According to PBEsol, the (11$\bar{2}$0) face of InGa$_{2}$Sb$_{2}$As (space group P3m1, #156) (8.6 Å film) has a mean distance to the closest neighbouring atom of 2.587 Å, a slab thickness d between the centres of the outermost atoms of 7.697 Å and a shortest nearest-neighbor distance of 2.453 Å.
According to LDA, the (11$\bar{2}$0) face of TaNbN$_{2}$ (space group P$\bar{6}$m2, #187) (7.3 Å film) has a mean distance to the closest neighbouring atom of 2.119 Å, a slab thickness d between the centres of the outermost atoms of 5.665 Å and a shortest nearest-neighbor distance of 2.027 Å.